We ran ensemble Monte Carlo (on r²SCAN's valleys corrected by HSE06) on Li3Be2ZnAs3 in P3m1, trigonal (bands: hse06, direction: fastest, kelvin: 300, field: 100, length: 50) and found that its maximum drift velocity of electrons is 1.51 10⁷ cm/s, its field at which electrons reach 90% of their maximum velocity is 81 kV/cm, its fall of the electrons' velocity between the field of its maximum and twice that field is 12 %, its drift velocity of electrons at 100 kV/cm is 1.45 10⁷ cm/s, its mean energy of electrons at 100 kV/cm is 0.147 eV and its mean velocity of electrons over their first 50 nm at 100 kV/cm is 1.46 10⁷ cm/s.
When Cd2ZnBeS4 in I-4, tetragonal (bands: hse06, direction: fastest, kelvin: 300, field: 100, length: 50) is calculated with ensemble Monte Carlo (on r²SCAN's valleys corrected by HSE06), the maximum drift velocity of electrons is 1.93 10⁷ cm/s, the field at which electrons reach 90% of their maximum velocity is 72 kV/cm, the field at the electrons' peak velocity is 96 kV/cm, the fall of the electrons' velocity between the field of its maximum and twice that field is 32 %, the drift velocity of electrons at 100 kV/cm is 1.93 10⁷ cm/s and the mean energy of electrons at 100 kV/cm is 0.420 eV.
We ran ensemble Monte Carlo (on r²SCAN's valleys corrected by HSE06) on HgZn2Se3 in Imm2, orthorhombic (bands: hse06, direction: fastest, kelvin: 300, field: 100, length: 50) and found that its maximum drift velocity of electrons is 1.75 10⁷ cm/s, its field at which electrons reach 90% of their maximum velocity is 15 kV/cm, its field at the electrons' peak velocity is 20 kV/cm, its fall of the electrons' velocity between the field of its maximum and twice that field is 34 %, its drift velocity of electrons at 100 kV/cm is 0.67 10⁷ cm/s and its mean energy of electrons at 100 kV/cm is 1.193 eV.